Calculations on the surface reaction HCOOH(ads) → CHOH(ads) + O(ads) on Cp-covered Mo(110) (2.3 Cp nm⁻²) (1.75 nm² of surface per periodic cell) with optB88-vdW//rev-vdW-DF2 (remark: the same calculation in rev-vdW-DF2 missed its lab check on clean surfaces' barriers; the barrier may be too high, as the path starts above the reactants' lowest state) yield an activation barrier from the adsorbed reactant of 0.40 eV and a reverse activation barrier from the separately adsorbed products of 1.70 eV.

Calculations on an O atom (bonded to 1 In, 2 Ga and 1 Zn; to 1 In and 2 Ga without the defect; 3.89 Å from the defect) at interstitial H (charge +1; as a hydroxyl; nearest metals Ga at 2.3 Å, Zn at 2.6 Å, Zn at 2.8 Å, Ga at 3.3 Å and In at 3.5 Å) in amorphous InGaZnO4 of low density (5.24 g/cm³) with r²SCAN (remark: not checked against measurements; a learned potential made the glass; without the cell's charged background, about 0.2 eV higher per unit of positive charge; with the core hole its sign may differ) yield an initial-state O 1s binding-energy shift (relative to its element's mean in the defect-free film) of -0.26 eV and an initial-state O 1s binding-energy shift (relative to the same atom without the defect) of 0.32 eV.

With detailed balance with unit sticking on r2SCAN+rVV10//rev-vdW-DF2, we obtain for SiF3CH3 on the Si-terminated (110) surface of Mo3Si (remark: the same calculation in rev-vdW-DF2 missed its lab check on binding energies) a log10 of the desorption rate constant in s⁻¹ (200 °C) of 12.0, a log10 of the desorption rate constant in s⁻¹ (300 °C) of 12.5 and a log10 of the desorption rate constant in s⁻¹ (400 °C) of 12.8.

With binary-encounter-Bethe (BEB) theory on Hartree-Fock orbitals with an ωB97M-V threshold, we obtain for gaseous AlF3(py) (name: trifluoro(pyridine)aluminium) (remark: not checked against measurements) a total electron-impact ionization cross section at 12 eV of 0.114 Å², a total electron-impact ionization cross section at 15 eV of 0.717 Å², a total electron-impact ionization cross section at 20 eV of 2.94 Å², a total electron-impact ionization cross section at 30 eV of 7.78 Å², a total electron-impact ionization cross section at 50 eV of 12.8 Å² and a total electron-impact ionization cross section at 70 eV of 14.6 Å².

Calculations on one Na atom on free-standing monolayer GaS with one S vacancy in the upper face (where it lands from above, in a periodic sheet of 63 atoms) with HSE06+rVV10 on r2SCAN+rVV10 geometries yield a highest filled level relative to the vacuum (on the atom's side) of -4.31 eV and a lowest empty level relative to the vacuum (on the atom's side) of -3.41 eV.

With PBEsol + a Boltzmann size-effect model, we obtain for NaCl-type SnAs (no grain boundaries, completely diffuse surface scattering, orientation average) (remark: not checked against measurements; its bulk resistivity comes from a calculation that missed its lab check; the phonons aren't converged) a thin-film resistivity at 295 K (5 nm thick) of 17.3 μΩ cm, a thin-film resistivity at 295 K (10 nm thick) of 12.3 μΩ cm, a thin-film resistivity at 295 K (20 nm thick) of 9.77 μΩ cm and a thin-film resistivity at 295 K (50 nm thick) of 8.28 μΩ cm.

With detailed balance with unit sticking on rev-vdW-DF2, we obtain for MoOCl3(ads) on Si-terminated MoSi2(112), tetragonal phase (remark: this method missed its lab check on binding energies; some starts fell apart, so it may be short-lived) a log10 of the desorption rate constant in s⁻¹ (200 °C) of -13.4, a log10 of the desorption rate constant in s⁻¹ (300 °C) of -7.7 and a log10 of the desorption rate constant in s⁻¹ (400 °C) of -3.8.

With r2SCAN+rVV10 on r2SCAN geometries, we obtain for Cu interstitial in a-MgSiO3 (Fermi energy at midgap) (remark: not checked against measurements; a learned potential made the glass) a most stable charge state of 1 e.

With CCSD(T)//ωB97X-D3(BJ), we obtain for the gas-phase dissociative electron attachment e⁻ + MoCl(PMe3) → Mo(PMe3) + Cl⁻ (remark: not checked against measurements; a ground state's spin is unsure) a thermochemical threshold energy at 0 K of 1.49 eV.

With LAK on r2SCAN geometries, we obtain for an O atom (bonded to 1 In and 3 Zn; 2.74 Å from the defect) at interstitial H (charge +1; as a hydroxyl; nearest metals Zn at 2.3 Å, In at 2.6 Å, In at 2.7 Å, In at 2.8 Å and In at 2.9 Å) in amorphous InGaZnO_x (In/Ga/Zn molar ratio 5/1/3) (remark: such values missed their lab check; a learned potential made the glass) a quadrupole coupling C_Q of ¹⁷O of -1.80 MHz.

With r2SCAN (VASP), we obtain for substitutional Se on the P site at the (111) intrinsic stacking fault in InP (F-43m) (charge state +1, relative to its bulk site on the lower-energy side of the polar fault) (remark: not checked against measurements; uncertain by about 0.005 eV from the potential step across the fault) a site energy (0.4 Å from the fault's middle towards the anion face, in hexagonal stacking) of 0.008 eV, a site energy (3.0 Å from the fault's middle towards the cation face, in hexagonal stacking) of -0.007 eV, a site energy (3.9 Å from the fault's middle towards the anion face, in cubic stacking) of 0.030 eV and a site energy (10.7 Å from the fault's middle towards the anion face, in cubic stacking) of 0.033 eV.

With rev-vdW-DF2//r2SCAN+rVV10, we obtain for CF3 adsorbate on the (0001) surface of α-quartz SiO2 with a geminal silanol coverage of 9.7 per nm² (intact molecule, surface coverage 0.70 nm^-2) (remark: the same calculation in r2SCAN+rVV10 missed its lab check) an adsorption energy (negative if bound) of -0.15 eV.

With PBE0-D3(BJ)//ωB97X-D3(BJ), we obtain for the gas-phase dissociative ionization e⁻ + AlMePh → AlPh⁺ + CH3 + 2 e⁻ (remark: not checked against measurements) a thermochemical threshold energy at 0 K of 9.40 eV.

Calculations on Hf-doped wurtzite ZnO with Hf on 2.08% of cation sites and charge-compensating vacancies on 2.08% of cation sites (zero stress, one Zn46HfO48 special quasirandom structure (SQS), single-domain) with PBEsol (remark: not checked against measurements; the gap is narrow, which makes responses unsure) yield an elastic constant C11 of 190 GPa, an elastic constant C12 of 117 GPa, an elastic constant C13 of 99 GPa, an elastic constant C33 of 186 GPa and an elastic constant C44 of 35 GPa.

With PBEsol, we obtain for structurally amorphous Ir20Si80 (formed by rapid cooling of the melt) (remark: not fully relaxed; a learned potential made the glass) a typical distance from Ir to the nearest Ir of 3.11 Å, a typical distance from Ir to the nearest Si of 2.37 Å and a typical distance from Si to the nearest Si of 2.37 Å.

Calculations on the reaction SnH4(g) + H* → SnH3* + H2(g) (exchange with a surface group; the molecule's Sn atom gives one of its own H atoms to the leaving group, and takes the surface's) at a surface Si atom on hydrogen-passivated silicon (110) surface (cell cross-section 1.25 nm² parallel to the surface) with transition-state theory on HSE06-D3(BJ)//r2SCAN+rVV10 (remark: not checked against measurements) yield a log10 of the rate of crossing the barrier in s⁻¹ (from the gas at 1 Torr, per free site, 400 °C) of -9.4, a log10 of the rate of crossing the barrier in s⁻¹ (from the gas at 1 Torr, per free site, 600 °C) of -6.1, a log10 of the rate of crossing the barrier in s⁻¹ (from the gas at 1 Torr, per free site, 800 °C) of -4.0, a log10 of the rate of crossing the barrier in s⁻¹ (from the gas at 1 Torr, per free site, 1000 °C) of -2.6, a log10 of the rate constant of crossing the barrier in s⁻¹ (from the adsorbed state, 400 °C) of -1.8 and a log10 of the rate constant of crossing the barrier in s⁻¹ (from the adsorbed state, 600 °C) of 1.7.